Simulation summary

| Compound | Symmetry | Functional | Compression modulus [GPa] |
|---|---|---|---|
| C$_{14}$H$_{14}$N$_8$NiO$_2$ | P2$_1$/c, no. 14 | r2SCAN+rVV10 | 16 |